Simulation summary

Ti2Se5 [C2/m] was studied in r2SCAN+rVV10, where its volume equals 23.0 Å³ per atom.

CoBi3 [P2/c] was studied in r2SCAN+rVV10, where its volume equals 27.5 Å³ per atom.

TaGaPtTe5 [C2/m, no. 12] was studied in r2SCAN+rVV10, where its volume equals 27.6 Å³ per atom.

Within r²SCAN, Ir2CuO5 [P2/m, no. 10] (no spin) is found to have a volume of 11.0 Å³ per atom.

Within r²SCAN, InZn3N3 [R3m, no. 160] is found to have a volume of 12.8 Å³ per atom.

Within r²SCAN, Y5N4 [P-3m1, no. 164] is found to have a volume of 16.8 Å³ per atom.

Within r2SCAN+rVV10, Mn3SiSe5 [P2221] is found to have a volume of 24.8 Å³ per atom.

PtRhCo4 [C2, no. 5] was studied in r²SCAN, where its volume equals 12.2 Å³ per atom.

Within r²SCAN, VNb4N6 [P-31m, no. 162] is found to have a volume of 10.8 Å³ per atom.

Cs10MnGa9O20(OH)4 [P1] was studied in r2SCAN+rVV10, where its volume equals 16.9 Å³ per atom.

Within r2SCAN+U, Ta4Mn3Ba8O24 [P-3m1, no. 164] is found to have a volume of 13.5 Å³ per atom.

Within r²SCAN, TiAl6Li3Cs5F30 [Cm, no. 8] is found to have a volume of 15.4 Å³ per atom.

Within r2SCAN+rVV10, NiFe2Se3 [R-3c] is found to have a volume of 17.1 Å³ per atom.

La2Sr3Sb4 [R3, no. 146] was studied in r²SCAN, where its volume equals 35.7 Å³ per atom.

Within r²SCAN, W4Ta2Hf [R-3m, no. 166] is found to have a volume of 17.9 Å³ per atom.

Within r2SCAN+U, VAl2O5 [Cmcm, no. 63] is found to have a volume of 10.0 Å³ per atom.